Simulation summary

crystal & system & method & remark & emission FWHM at 300 K for electron capture in charge state 0 [eV] \\
\hline
thortveitite-type scandium pyrosilicate & N$_{\mathrm{O}}$, site 4i at 0.39 0 0.72 & r²SCAN with HSE06 band edges & further charges may be stable & 0.80 \\